compound	system	theory	remark	log10(r$_{net}$ / s⁻¹) per site at 150 °C, competing reactions neglected	log10(r$_{net}$ / s⁻¹) per site at 250 °C, competing reactions neglected	log10(r$_{net}$ / s⁻¹) per site at 350 °C, competing reactions neglected
OH-terminated amorphous SiO$_{2}$ (4.1 OH nm⁻²)	reaction O-[C5H13O2Si]* + HfCl4 → O-HfCl3* + [C5H13O2Si]Cl at a full inhibitor layer of trimethoxy(propyl)silane (bound by Si(nPr)(OMe)3 + H* → SiC5H13O2* + CH4O; 2.8 per nm²), less one molecule per cell,, 1.45 nm² surface unit cell, gas-phase pressure of 10 Pa	transition-state theory on rev-vdW-DF2//r2SCAN+rVV10	not checked against measurements; an unconfirmed saddle; one patch of a glass that a learned potential made; the separated products may be too high; the slab has a lower form; with estimated vibrations	-13.2	-10.8	-9.1